DFT results

- dehydrated surface of amorphous SiO2 bearing strained, exposed Si centers and 1.4 free OH groups per square nanometer, (cyclopentadienyl)tris(dimethylamido)hafnium adsorbed, 1.45 nm² periodic slab, gas held at 10 Pa: transition-state theory on r²SCAN+rVV10 (remark: not checked against measurements; one patch of a glass that a learned potential made; the adsorbed molecule has a nearly broken bond; the slab has a lower form) log10 of the equilibrium fractional coverage by the intact molecule, ignoring reactions (250 °C) 0.0
- β-N4Si3, H incorporated on the N sublattice, N site at Wyckoff 2c (3-fold axis), q = +2, without phonon–carrier scattering, defect density 1e20 cm⁻³, orientational average: r²SCAN + T-matrix and Boltzmann transport (remark: this method missed its lab check on dopants that give free carriers; the defect's scattering is probably a little low; this method makes the pure crystal's conductivity far too high; a defect's relative effect may be much too large; rough, as a distortion around the defect is nearly unstable) reduction of the lattice thermal conductivity at 300 K 51 %
- second transition state in the aqueous cleavage of the Si-O bond of SiF2-O in the ring SiF2O(SiH2O)2 (a cluster model of strained SiO2) by water, 3 further explicit waters, in pure water, associative path; at this point: H transfer: B3LYP-D4/C-PCM Si-O distance (bond to the leaving group) 1.754 Å, magnitude of the imaginary frequency 308 cm-1
- SiHF2 adsorption on Ni-terminated δ-Ni2Si(100), axes ordered b < a < c: r²SCAN+rVV10//rev-vdW-DF2 (remark: the same calculation in rev-vdW-DF2 missed its lab check) formation energy (against HF(g), SiH4(g) and H2(g)) -4.30 eV
- C2H5* on Al-terminated Al3Ta(110): rev-vdW-DF2 net Bader charge on the adsorbate -0.72 e, work function change on adsorption (one adsorbate per 1.4 nm²) 0.15 eV, highest harmonic wavenumber of the adsorbate 2971 cm-1
- amorphous In-Ga-Zn oxide (In:Ga:Zn = 2:2:1), In atom (bonded to 5 O; 3.08 Å from the defect) at interstitial H (charge -1; as H on metal; nearest metals In at 1.9 Å, In at 2.0 Å, Ga at 2.6 Å, Ga at 3.1 Å and In at 3.1 Å): HSE06 on r²SCAN geometries (remark: such values missed their lab check, which had only other elements; a learned potential made the glass; usually not the lowest form at this charge) quadrupole coupling C_Q of ¹¹⁵In 305 MHz
- gaseous CO2⁺, doublet, cation of: carbon dioxide: ωB97X-D3(BJ) harmonic wavenumber (mode 1 of 4 in ascending order) 492 cm-1, harmonic wavenumber (mode 2 of 4 in ascending order) 593 cm-1, harmonic wavenumber (mode 3 of 4 in ascending order) 1237 cm-1, harmonic wavenumber (mode 4 of 4 in ascending order) 1332 cm-1
- nitrogen-deficient layered hexagonal GaN (no buckling allowed) with Zn at a cation fraction of 12.5% compensated by vacancies at 4.17% of the nitrogen positions, relaxed lattice parameters and positions (zero stress), one Ga42Zn6N46 SQS, no configurational averaging: DFT (r2SCAN) (remark: not checked against measurements) energy relative to the wurtzite phase 420.1 meV per formula unit